compound & system & functional & remark & result \\
\hline
hydroxylated (101) face of α-cristobalite SiO2 with 4.9 OH nm⁻² present as single silanols & band of the antisymmetric C-H stretch of CH3 bonded to O (2 modes per cell) at the reacting site after the step O-H* + SiMe3(OMe) → O-SiMe2(OMe)* + CH4, 1.6 nm² cell & r²SCAN+rVV10 & the product may have lower forms & average length of the bonds undergoing the stretching vibration 1.093 Å; interatomic force constant along the bond axis, from the Cartesian Hessian 30.0 eV/Å² \\
hydroxylated α-Al2O3(0001), with 15.3 bridging OH per nm² & band of the O-H stretch of weakly hydrogen-bonded OH bonded to two Al (the higher in wavenumber of 2 such; one mode per cell) at the reacting site before the step O-H* + O-SiMe2(NMe2)* → (O)2SiMe2* + HNMe2 (earlier: SiMe2(NMe2)2 binds at O-H and loses NMe2 as HNMe2), 1.4 nm² cell & PBEsol & - & average length of the bonds undergoing the stretching vibration 0.967 Å \\
bare Ru(0001) & band of the C-C stretch of CH3 bonded to C (the 3rd highest in wavenumber of 4 such; one mode per cell) at the reacting site after the step SiH3(NiPr2) → SiH3* + NiPr2*, 1.0 nm² cell & rev-vdW-DF2 & the product may have lower forms & average length of the bonds undergoing the stretching vibration 1.534 Å \\
H-covered Si(001)-2×1 & band of the Si-B stretch of BH2 bonded to two Si (the lower in wavenumber of 2 such; one mode per cell) at the reacting site after the step BH3(g) + H* → BH2* + H2(g) (at a surface Si atom), 2.4 nm² cell & rev-vdW-DF2 & other bonds also changed, which the equation doesn't show; the product may have lower forms & average length of the bonds undergoing the stretching vibration 2.095 Å \\
aminated monoclinic HfO2(001) bearing 3.8 μ-NH2 and 3.8 μ-OH per nm² & band of the antisymmetric N-H stretch of weakly hydrogen-bonded NH2 bonded to two Hf (one mode per cell) at the reacting site after the step N-H* + MoO2Cl2 → N-MoO2Cl* + HCl, 1.1 nm² cell & PBEsol & the product may have lower forms & average length of the bonds undergoing the stretching vibration 1.027 Å \\
β-Si3N4(0001) (NH2: 6.0 nm⁻², NH: 6.0 nm⁻²) & band of the symmetric N-H stretch of NH2 bonded to Si (one mode per cell) at the reacting site before the step N-HfCl3* + N2H4 → N-HfCl2(NHNH2)* + HCl (earlier: HfCl4 binds at N-H and loses Cl as HCl), 1.5 nm² cell & r²SCAN+rVV10 & - & average length of the bonds undergoing the stretching vibration 1.008 Å; interatomic force constant along the bond axis, from the Cartesian Hessian 43.0 eV/Å² \\
pristine Mo(110) slab & band of the C-H stretch of CH3 bonded to Mo and Si (the 3rd highest in wavenumber of 3 such; one mode per cell) at the reacting site before the step F* + SiMe3* → SiMe3F (earlier: SiMe3F dissociates at its bond to F), 1.1 nm² cell & PBEsol & - & average length of the bonds undergoing the stretching vibration 1.150 Å \\
OH-terminated amorphous InGaZnO4 (6.9 OH nm⁻²) & band of the W-F stretch of F bonded to W (mixed with the bend of OH bonded to two Zn; the lower in wavenumber of 2 such; 2 modes per cell) at the reacting site after the step O-H* + WF6 → O-WF5* + HF, 1.2 nm² cell & PBEsol & one small patch, and a learned potential made the glass; the product may have lower forms & average length of the bonds undergoing the stretching vibration 1.905 Å \\
Ir(111) with 0.25 ML of O in fcc hollows, (2×2) & band of the Ir-C stretch of CH2 bonded to C and Ir (one mode per cell) at the reacting site after the step Ru(EtCp)2 → C14H17Ru* + H* (Ru(EtCp)2 dissociates at a C-H bond of an ethyl's CH3), 1.0 nm² cell & r²SCAN+rVV10 & the product may have lower forms & average length of the bonds undergoing the stretching vibration 2.120 Å; interatomic force constant along the bond axis, from the Cartesian Hessian 6.4 eV/Å²; weight of the assigned motion in the band 51 % \\
AlN(10-10), with one NH2 on each top Al and one H on each top N & band of the Al-N stretch of NH2 bonded to Al (mixed with the motion of the slab's own bonds; rock of NH2 bonded to Al; 5 modes per cell) at the reacting site after the step N-H* + HfCl4 → N-HfCl3* + HCl, 0.9 nm² cell & HSE06-D3(BJ) & the product may have lower forms & average length of the bonds undergoing the stretching vibration 1.816 Å \\
hydroxylated m-ZrO2(001) (7.5 μ-OH per nm²) & band of the O-H stretch of hydrogen-bonded OH bonded to two Zr (the higher in wavenumber of 2 such; one mode per cell) at the reacting site after the step O-H* + MoO2Cl2 → O-MoO2Cl* + HCl, 1.1 nm² cell & PBEsol & the product may have lower forms & average length of the bonds undergoing the stretching vibration 1.002 Å \\
Si0.5Ge0.5(100)-(2×1) with the single dangling bond of every dimer atom passivated by H & band of the antisymmetric C-H stretch of CH3 bonded to N (the lower in wavenumber of 2 such; 5 modes per cell) at the reacting site after the step Si-H* + Hf(NEtMe)4 → Si-Hf(NEtMe)3* + HNEtMe, 1.2 nm² cell & PBEsol & one random arrangement of the alloy; the product may have lower forms & average length of the bonds undergoing the stretching vibration 1.111 Å \\